DFT results

the transition state in the aqueous cleavage of the Ge-Si bond of GeH(SiH3)(OH)-SiH3 (a cluster model of SiGe) by HF2⁻ with NH4⁺, 3 further explicit waters, etchant at 1 mol/L, its parts already together, direct path with no adduct; at this point: Ge-F forms, Ge-Si breaks and 2 H transfers
functional: B3LYP-D4/C-PCM
r(Ge–Si_leaving): 3.480 Å
absolute value of the imaginary frequency: 670 cm⁻¹
r(Ge–F, forming): 1.848 Å
forming bond–leaving group bond angle: 165 °